formula  case  theory  remark  result
GaEt3 adsorbed on α-cristobalite SiO2(101) with 4.9 Si-CH3 per nm²  adsorbed without dissociation, 0.61/nm²  ωB97M-V//r2SCAN+rVV10  not checked against measurements  Ead (negative values indicate attraction to the surface) -0.62 eV
MeSO3H adsorbed on TiN(111), with a full layer of NH in the places of the next N  adsorbed without dissociation, 1.08/nm²  r2SCAN+rVV10  not checked against measurements; an idealized termination; at best metastable, as a reacted form is lower in r2SCAN+rVV10  Ead (negative values indicate attraction to the surface) -0.79 eV
atomic O adsorbed on bare β-Si3N4(0001)  θ = 0.67 nm⁻²  r2SCAN+rVV10  not checked against measurements; the surface is metastable, as it has a lower form; a bond of the surface opens  Ead (negative values indicate attraction to the surface) -4.42 eV; E_ads (vs. ½ O2) -1.59 eV
Al(CH3)3 adsorbed on Mo(110) precovered with 5.3 Br per nm²  1.12 nm² cell  RPBE//rev-vdW-DF2  the same calculation in rev-vdW-DF2 missed its lab check on clean surfaces; the layer rearranges into a higher form than its reference, and a lower one may exist; an adsorbed state may be short-lived  adsorption energy, with more negative values meaning stronger binding 0.65 eV; ΔE_ads relative to the clean surface (positive = weaker adsorption) 1.22 eV
RuO4 on Ru(10-15)  -  rev-vdW-DF2  this method missed its lab check  adsorption energy, with more negative values meaning stronger binding -6.56 eV; formation energy (reference species: Ru(s), H2O(g), H2(g)) -0.15 eV
Ti(OMe)4 adsorbed on fluorinated monoclinic HfO2(-111), with 18.3 F per nm²  adsorbed without dissociation, 0.76/nm²  RPBE-D3//r2SCAN+rVV10  not checked against measurements; counts from the monomer, though the vapour can be largely dimers; the surface is metastable, as it has a lower form; a bond of the surface opens  Ead (negative values indicate attraction to the surface) -2.12 eV
Co(CO)3(NO) adsorbed on Si(100)-(2×1), with one H on each dimer atom  coverage 0.85 per nm², intact  RPBE-D3//r2SCAN+rVV10  not checked against measurements; at best metastable, as a reacted form is lower in r2SCAN+rVV10  Ead (negative values indicate attraction to the surface) -0.28 eV
O2 on an initially clean TiO2(101) surface, anatase polymorph  adsorbed without dissociation, 0.86/nm²  r2SCAN+rVV10  not checked against measurements  Ead (negative values indicate attraction to the surface) -0.25 eV